orthorhombic Ti2GeO6 (space group C222, orthorhombic), in the Ti2SnO6 lattice
functional: DFT-PBE
remark: without LO-TO splitting
highest phonon wavenumber at q = 0 (without LO–TO splitting): 853 cm⁻¹

hexagonal Zn4Ga2O7 (space group P63/mmc, hexagonal)
functional: PBE0@PBE
theoretical band gap: 3.6 eV

wurtzite AlP (space group P63mc)
functional: DFT-PBE
Debye characteristic temperature from elastic data: 535.3 K
measured: AlP (F-43m): Debye temperature 687 K (300 K)

hexagonal LaSb2As3 (space group P-6m2, hexagonal)
functional: DFT-PBE
volume per atom: 27 Å³/atom

orthorhombic SrTiPt2Ga2 (space group Imm2, orthorhombic), at 1 GPa
functional: DFT-PBEsol
volume per atom: 19 Å³/atom

rhombohedral CdZnO2 (space group R-3m, rhombohedral)
functional: DFT-PBE
ρ: 7.332 g/cm3
average nearest-neighbour interatomic distance: 2.242 Å
cell length a: 3.212 Å
unit cell dimension c: 15.96 Å
shortest Cd–X distance (X any atom): 2.372 Å

monoclinic SnGe3HfSiN8 (space group Pm, monoclinic), under uniaxial strain of +0.75% in the [100] direction
functional: DFT-PBE
elastic strain energy: 0.258 meV per atom
uniaxial tensile stress (negative in compression): 0.828 GPa

trigonal VPt3SSe7 (space group P3m1, trigonal)
functional: rev-vdW-DF2
ρ: 8.256 g/cm3
average nearest-neighbour interatomic distance: 2.512 Å
cell length a: 3.708 Å
unit cell dimension c: 20.62 Å
⟨d⟩ from the V site to its 6 NNs: 2.511 Å